Crystal, Functional, Transition-state Hf–N bond length for the bond being broken [Å], "Absolute value of the transition-state imaginary frequency, frozen slab [1/cm]", net Bader charge of the adsorbate at the transition state [e], Zero-point vibrational energy correction to the forward reaction barrier [eV]
reaction Hf(CH3O)(MeCp)2(NH2)* → Hf(CH3O)(MeCp)2* + NH2* on Hf/N-terminated HfN(100), rev-vdW-DF2, 2.98, 182, -1.44, -0.09